At the PBEsol level, orthorhombic TiPt₄Al (Cmmm, No. 65) (on the lattice of TiCu4Al) shows a calculated band-gap energy of 0.00 eV. At the ωB97X level, GaGeS (R-3m) shows a calculated band-gap energy of 5.50 eV. Experimentally, unstrained InP (sphalerite, F-43m) has a band gap of 1.35 eV (at Γ). At the HSEsol level, ZB indium(III) phosphide (+3.6% shear strain between [001] and [110]) shows a calculated band-gap energy of 1.31 eV. In the lab, AlCu (C2/m) shows a band gap of 0 eV (metallic, no gap). At the HSE06 level, monoclinic AlCu (Cm, No. 8) shows a calculated band-gap energy of 0.00 eV. According to TPSSh, Ca3HgF8 (Pm-3m) has a calculated band-gap energy of 4.60 eV. According to HSE06, tetragonal La₄Au₃Zn (P4/mmm, No. 123) (at 8 GPa) has a calculated band-gap energy of 0.00 eV. According to HSEsol, hexagonal ordered Cs₂NaP₀.₅As₀.₅ (P6̄m2, No. 187) has a calculated band-gap energy of 0.85 eV. At the HSE06 level, SrBi2O4 (C2/m) (on the lattice of CaBi2O4) shows a calculated band-gap energy of 2.74 eV. According to HSE06, trigonal MgLuAu₂Zn₂ (P3̄m1, No. 164) (on the lattice of MgLaAu2Zn2) has a calculated band-gap energy of 0.00 eV. At the LDA level, trigonal Ga₆P₄AsSb (P3m1, No. 156) (on the lattice of In6P4AsSb) shows a calculated band-gap energy of 0.00 eV. At the r2SCAN+rVV10 level, cubic AgAlSn (F4̄3m, No. 216) (on the lattice of PtAlSn) shows a calculated band-gap energy of 0.00 eV. At the HSE06 level, TlIn4Br3I2 (C2/m) shows a calculated band-gap energy of 1.89 eV. According to r2SCAN+rVV10, WNiB (Cmcm) (on the lattice of TaNiB) has a calculated band-gap energy of 0.00 eV. According to MS-PBEl, PtIr2CuAl4 (P4mm) has a calculated band-gap energy of 0.00 eV. At the PBEsol level, Ba2SrO3 (Cmcm) shows a calculated band-gap energy of 2.57 eV. According to HSE06, HgZn2SeTe2 (Imm2) has a calculated band-gap energy of 1.27 eV.